Q: What does MACE-MPA-0 (machine-learned potential) give for a (001) slab of tungsten molybdenum silicide (WMo₂Si₆) (Immm) (film thickness 4.8 Å)?
A: The surface energy γ is 2.43 J/m².